Simulation summary

G0W0 from r2SCAN gives orthorhombic Al4CO4 (aluminum tetraoxycarbide) (Cmc21) a calculated G0W0 band gap of 6.27 eV. G0W0 from r2SCAN gives cubic double perovskite BiYBa2O6 (against: water) a calculated G0W0 band gap of 4.42 eV.